Calculated properties

| Formula | Space group | Case | Functional | Remark | Result |
|---|---|---|---|---|---|
| C5H9NO3S | P1 | at 4.5 GPa | PBEsol+D3(BJ) | - | calculated band gap 3.8 eV |
| Zn₅CdS₂Se₄ | P1, no. 1 | - | mBJ | - | average electron effective mass 0.21 m₀ |
| Ge₄SiC₅ | R3m, no. 160 | - | rev-vdW-DF2 | - | electronic DOS in a window of about ±0.2 eV centered on the Fermi energy 0.159 states/eV per atom |
| Ir₄CuAl₃ | Pmmm, no. 47 | - | HSE03 | - | volume 13 Å³/atom |
| InGa₃BAs₅ | R3m, no. 160 | under 2 GPa pressure | DFT (r2SCAN) | - | volume 22 Å³/atom |
| Al₅As₃Se₃ | Pmm2, no. 25 | - | hybrid DFT (HSE06) | - | E_form -0.8 eV/atom |
| Ta₃NbRu₂ | P1̄, no. 2 | - | r2SCAN+SOC | doubtful: the cells may differ in a second way, such as a distortion that only some of them made, so their differences needn't come from the stated change | electronic DOS in a window of about ±0.4 eV centered on the Fermi energy 0.704 states/eV per atom |
| Rb₃NaAu₂P₂ | Pm, no. 6 | - | DFT (r2SCAN) | - | average electron effective mass 0.36 m₀ |
| C₁₆H₁₁N₃ | P1̄, no. 2 | under 4 GPa pressure | DFT (r2SCAN) | - | calculated smallest valence-to-conduction band gap at the same k-point 1.697 eV |
| Zr₅SnSi₂ | I4/mcm, no. 140 | - | PET-OMat-S (machine-learned potential) | without LO-TO splitting | top zone-centre optical mode 353 cm-1 |
| MgHg₂S₃ | Cm, no. 8 | - | hybrid DFT (HSE06) | - | volume 25 Å³/atom |
| A15 Zr₃Au | - | - | hybrid DFT (HSE06) | doubtful: it includes the strain energy of another functional's geometry | E_form -0.3 eV/atom |
| Ga₆NP₄As | P3m1, no. 156 | - | DFT (PBEsol) | - | E_form -0.3 eV/atom |
| SrMoPO₂ | P4/mmm, no. 123 | under 16 GPa pressure | DFT (r2SCAN) | - | volumetric change -8.619 % |
| InSnO₃ | P3̄1m, no. 162 | -2.4% isotropic strain within the (0001) plane | mTASK | - | median optical transition energy E_med 8.472 eV |
| B₅N₃As₂ | Cm, no. 8 | -1% isotropic strain within the (001) plane | MACE-MPA-0 (machine-learned potential) | doubtful: it relaxed to a cell whose proportions differ from the given one's by over 8% | strain energy 1.736 meV per atom; ⟨σ_∥⟩ (tension positive) -3.143 GPa |